First-principles data

formula	symmetry	functional	remark	energy of mixing from GeBi3O7 and SiBi3O7 in the C2221 structure [meV/atom]
SiGeBi6O14	C2, No. 5	PBEsol	doubtful: the cell and its end members may not have kept one structure	-1.131